Computed values

- (100)-oriented Co2Pt surface (C2/m, No. 12), film thickness 7.7 Å: r2SCAN density of states within about 0.2 eV of the Fermi level 0.783 states/eV per atom, spin polarisation near the Fermi level -70.49 %, largest spin moment on one atom 2.190 μB
- MnPt8 (I4/mmm): PBEsol density of states within about 0.4 eV of the Fermi level 1.143 states/eV per atom, spin polarisation near the Fermi level 23.85 %, largest spin moment on one atom 3.569 μB
- (110)-oriented Ca4Au5In surface (P4/mmm, No. 123), film thickness 10.1 Å: MS0 (remark: doubtful) density of states within about 0.2 eV of the Fermi level 0.648 states/eV per atom
- Ca3PtAl3Sn2, (10-10) film, about 12 Å thick (on the ordered crystal's own axes), with Mg for the outermost Ca: HSE06 calculated band gap 0.00 eV
- (110)-oriented La4Pd2Sn5 surface (C2/m, No. 12), film thickness 12.9 Å: HSE06 calculated band gap 0.00 eV
- Pt3S2Se2Te2 (P3m1, No. 156), N substituting for S (NS) (site 2 of 2), 1 out of 8: OFR2 (remark: doubtful: it includes the strain energy of another functional's geometry) substitution energy 3.07 eV
- Hf2Zr2NbN5 (Imm2, No. 44): r2SCAN density of states within about 0.2 eV of the Fermi level 0.361 states/eV per atom, shear modulus (Hill average) 154.7 GPa, Young's modulus (Hill average) 391.2 GPa, Poisson's ratio (Hill average) 0.265, longitudinal speed of sound in a polycrystal 6.939 km/s, transverse speed of sound in a polycrystal 3.924 km/s
- hexagonal perovskite Ba5Ta4O15, Hf substituting for Ta (HfTa) (3-fold site), 1 out of 4: PBEsol substitution energy 1.64 eV
- Hg3S2Se (P3m1), (11-20) surface, 6.3 Å film: HSE06 electron affinity 4.40 eV
- TaNb3Zn4 (I4mm, No. 107): r2SCAN+D3(BJ)+SOC volume 16.3 Å³/atom
- IrSn (P-3m1, No. 164), Sb substituting for Sn (SbSn), 1 out of 18: r2SCAN substitution energy -0.18 eV
- CoPtNi3Al3 (P4mm, No. 99), neutral Ni-on-Co antisite defect (NiCo), 32-atom supercell: optB88-vdW density of states within about 0.4 eV of the Fermi level 0.685 states/eV per atom